Calculated properties

| crystal | space group | case | functional | remark | result |
|---|---|---|---|---|---|
| cubic Y2O3 | Ia-3 | Mn on Y's site, charge +1, spin 3/2, on the Y site with 6 O at a mean 2.28 Å, about S6 symmetry, nucleus: Mn with 6 O at 1.99 to 2.00 Å, part of the defect and with the most spin | PBEsol on HSE06 geometries | - | N↑ − N↓ in the atom's Voronoi cell 2.872 electrons |
| cubic diamond (C) | - | nearest-neighbor O_C–N_C pair, charge 0, spin 1/2, about Cs symmetry, nucleus: C with 4 C at 1.49 to 1.55 Å, 1.49 Å from the atom with the most spin | r2SCAN on HSE06 geometries | - | N↑ − N↓ in the atom's Voronoi cell -0.010 electrons |
| monoclinic HfO2 | P21/c | Mg on Hf's site next to Zr on Hf's site, charge -1, spin 1/2, about C1 symmetry, nucleus: Hf with 7 O at 2.04 to 2.23 Å, 2.23 Å from the atom with the most spin | HSE06 | this charge is never the stable one | N↑ − N↓ in the atom's Voronoi cell -0.011 electrons; integrated p spin density inside the atomic PAW sphere -0.001 electrons; Nd↑ − Nd↓ in the atom's PAW sphere -0.011 electrons |
| rutile GeO2 | P42/mnm | Ag on Ge's site, charge -1, spin 1, about D2h symmetry, nucleus: Ag with 6 O at 2.04 to 2.06 Å, part of the defect and with the most spin | HSE06 | - | N↑ − N↓ in the atom's Voronoi cell 0.944 electrons; PAW-sphere s spin population of the atom -0.008 electrons; integrated p spin density inside the atomic PAW sphere -0.011 electrons; Nd↑ − Nd↓ in the atom's PAW sphere 0.979 electrons; f-orbital spin population in the atom's PAW sphere -0.001 electrons |